Task: estimate the CCSD(T)//ωB97X-D3(BJ) result for the gas-phase dissociation Re(NMe2) → Re + NMe2 (remark: not checked against measurements).
Answer: energy required to break the bond at T = 0 K 2.12 eV